Calculated properties

DFT (PBEsol) gives the band of the rock of CH3 bonded to Si (mixed with the wag of SiH2 bonded to C and Ge; the higher in wavenumber of 2 such; 2 modes per cell) at the reacting site after the step SiH3CH3(g) → SiH2CH3* + H* (at the two atoms of one dimer (bare Ge and bare Ge)) on Si(001)-2×1 with adsorbed H on all spectator sites (lateral cell size 2.4 nm²) (remark: not checked against measurements; the product may have lower forms; rough, from few k-points) an in-plane IR intensity per cell (x + y) of 230 km/mol. rev-vdW-DF2 gives the band of the symmetric C-H stretch of CH3 bonded to C (3 modes per cell) at the reacting site before the step O-H* + O-Hf(NEtMe)3* → (O)2Hf(NEtMe)2* + HNEtMe (earlier: Hf(NEtMe)4 binds at O-H and loses NEtMe as HNEtMe) on amorphous SiO2 with 4.1 OH per nm² (1.5 nm² cell) (remark: not checked against measurements; one small patch, and a learned potential made the glass) an absolute IR intensity A per cell (E-field perpendicular to the surface) of 22 km/mol.